compound	space group	system	method	remark	result
SnTeS4	C2/m	sheet, 2 layers	r2SCAN+D3(BJ)-ATM+SOC	-	hole conductivity effective mass (directional harmonic mean) 0.503 m₀
calcium zinc silicide (CaZn2Si2)	I4/mmm	(100) surface, 6.3 Å thick	vdW-DF3-opt2	-	E_vac − EF 4.3 eV
YMn2PN	Cmcm	(100) surface, 7.1 Å film	HSE	doubtful: it includes the strain energy of another functional's geometry	surface energy 1.2 J m⁻²
Nb-Rh compound NbRh	Pmma	(100) surface, 6.8 Å thick	HSE	-	density of states N(E) averaged over approximately EF ± 0.2 eV 0.903 states/eV per atom